DFT results

A neutral Sr self-interstitial in Sr2MgAu3Al4 (P-4m2) (30-site supercell) was studied in BEEF-vdW, where its electronic DOS in a window of about ±0.4 eV centered on the Fermi energy equals 0.441 states/eV per atom.

A neutral Ru vacancy in RuAg2Zn5 (Fmmm) (32-site supercell) was studied in DFT-LDA, where its electronic DOS in a window of about ±0.4 eV centered on the Fermi energy equals 0.345 states/eV per atom.